Calculations on HfTaNb2Ge2 (I4mm) with GGA-PBEsol yield a ΔE_f of -0.51 eV atom⁻¹.

With MACE-MPA-0 (machine-learned potential), we obtain for Hf3VN4 (Pmmm) a ΔE_f of -1.62 eV atom⁻¹.

Calculations on MgZnTe2 (I-42d) with r²SCAN yield a ΔE_f of -0.80 eV atom⁻¹.

Calculations on MgTi2Au3 (P4/mmm) with r²SCAN yield a ΔE_f of -0.49 eV atom⁻¹.